* low-density amorphous InGaZnO$_4$ (5.53 g/cm³), O atom (bonded to 1 In and 2 Zn; 3.78 Å from the defect) at interstitial H (charge +1; as a hydroxyl; nearest metals Zn at 2.5 Å, Zn at 2.5 Å, In at 2.8 Å, Zn at 3.4 Å and In at 3.5 Å): LAK on r²SCAN geometries (remark: such values missed their lab check; a learned potential made the glass) ¹⁷O NMR quadrupolar coupling parameter C_Q 4.35 MHz